Simulation summary

| Crystal | Space group | Method | Result |
|---|---|---|---|
| Sc2MoPt9 | P4/mmm | r2SCAN | magnitude of ms(Mo) with SOC 0.65 Bohr magnetons |
| Li2PaSn3Se6 | C2/m | r²SCAN+rVV10 | magnitude of ms(Pa) with SOC 0.91 Bohr magnetons |
| Ni4Pt7 | P-1 | r2SCAN | magnitude of ms(Ni) with SOC 1.01 Bohr magnetons; magnitude of ms(Pt) with SOC 0.31 Bohr magnetons; net spin magnetisation including spin-orbit coupling 5.83 μB per formula unit |
| Ta2VTe6 | C2/m | r²SCAN+rVV10 | magnitude of ms(V) with SOC 2.11 Bohr magnetons |
| V3CrIr4 | Cmmm | r2SCAN | magnitude of ms(Cr) with SOC 2.24 Bohr magnetons; net spin magnetisation including spin-orbit coupling 0.04 μB per formula unit |
| A-type plutonium sesquioxide | - | r2SCAN | magnitude of ms(Pu) with SOC 4.15 Bohr magnetons; net spin magnetisation including spin-orbit coupling 9.70 μB per formula unit |
| Ni2Pt8Zn | C2/m | r2SCAN | magnitude of ms(Ni) with SOC 1.02 Bohr magnetons; magnitude of ms(Pt) with SOC 0.19 Bohr magnetons; net spin magnetisation including spin-orbit coupling 3.39 μB per formula unit |
| CsYMnI6 | P312 | r²SCAN+U+rVV10 | magnitude of ms(Mn) with SOC 4.63 Bohr magnetons; net spin magnetisation including spin-orbit coupling 5.00 μB per formula unit |
| Na4Cr3USe8 | R-3m | r2SCAN | magnitude of ms(Cr) with SOC 3.21 Bohr magnetons; magnitude of ms(U) with SOC 2.00 Bohr magnetons; net spin magnetisation including spin-orbit coupling 11.89 μB per formula unit |
| Mg3MnI8 | R-3m | r²SCAN+U+rVV10 | magnitude of ms(Mn) with SOC 4.62 Bohr magnetons |
| InGa2NpI6 | R3 | r²SCAN+U | magnitude of ms(Np) with SOC 3.74 Bohr magnetons; net spin magnetisation including spin-orbit coupling 3.89 μB per formula unit |
| Tl2Co(SO4)2·6H2O | P21/c | r²SCAN+U | magnitude of ms(Co) with SOC 2.64 Bohr magnetons; net spin magnetisation including spin-orbit coupling 3.00 μB per formula unit |
| Li2Pb2CuB4O10 | C2/c | r²SCAN+U | magnitude of ms(Cu) with SOC 0.71 Bohr magnetons; net spin magnetisation including spin-orbit coupling 1.00 μB per formula unit |
| MnRhPt6 | P4/mmm | r2SCAN | magnitude of ms(Mn) with SOC 4.09 Bohr magnetons; magnitude of ms(Rh) with SOC 0.89 Bohr magnetons |
| Nb2CrPt9 | P4/mmm | r2SCAN | magnitude of ms(Cr) with SOC 3.55 Bohr magnetons; net spin magnetisation including spin-orbit coupling 4.24 μB per formula unit |
| TaV2Sn | P4/mmm | r2SCAN | magnitude of ms(V) with SOC 1.40 Bohr magnetons |
| Eu2Sn2O7 (europium stannate) | Fd-3m | r2SCAN | magnitude of ms(Eu) with SOC 5.94 Bohr magnetons; net spin magnetisation including spin-orbit coupling 11.95 μB per formula unit |
| Tl2AcMnO6 | P1 | r2SCAN | magnitude of ms(Mn) with SOC 3.19 Bohr magnetons |
| PbMgNpO6 | P-31c | r2SCAN | magnitude of ms(Np) with SOC 0.94 Bohr magnetons |
| FrEuSiS4 | P212121 | r²SCAN+rVV10 | magnitude of ms(Eu) with SOC 6.30 Bohr magnetons; net spin magnetisation including spin-orbit coupling 5.98 μB per formula unit |
| LiTl3Pa2Se6 | C2/m | r²SCAN+rVV10 | magnitude of ms(Pa) with SOC 0.84 Bohr magnetons |
| HgMnGa4S8 | P-4 | r2SCAN | magnitude of ms(Mn) with SOC 4.23 Bohr magnetons |
| VFeNiPt | I-4m2 | r2SCAN | magnitude of ms(V) with SOC 1.59 Bohr magnetons; magnitude of ms(Fe) with SOC 2.86 Bohr magnetons; magnitude of ms(Ni) with SOC 0.44 Bohr magnetons; magnitude of ms(Pt) with SOC 0.18 Bohr magnetons; net spin magnetisation including spin-orbit coupling 1.52 μB per formula unit |
| ReP2O7 | P-1 | r2SCAN | magnitude of ms(Re) with SOC 1.44 Bohr magnetons |